Calculated properties

Formula  Space group  Theory  ΔHf [eV/atom]
TiCo2CuAl2  Amm2  PET-OMat-S (machine-learned potential)  -0.43